RPBE predicts that interstitial H at the (011) twin boundary of C54-TiSi2 (0.88 solute atoms per nm², with a the shortest axis and c the longest) (remark: not checked against measurements) has a segregation energy relative to the equivalent site in bulk TiSi2 (negative if bound), most stable site of -0.44 eV.